{"compound": "an O vacancy with added 2 F near the interface of amorphous HfO2 on amorphous SiO2", "system": "1.2 Å into the amorphous HfO2 from interface 1", "method": "r2SCAN meta-GGA", "remark": "one site in one model; a nearby site is lower; a lower state of another sort isn't counted; a lower structure may be missing; includes a wider rearrangement of the stack; not checked against measurements", "E_b (positive = bound) vs. 2 isolated interstitial F atoms 4.7 Å into a-HfO2, E_F at the VBM of a-HfO2 [eV]": 0.16, "interstitial-F binding energy (positive if bound) relative to 2 separate F_i 4.7 Å into amorphous HfO2, Fermi energy at the a-HfO2 gap center [eV]": 2.62}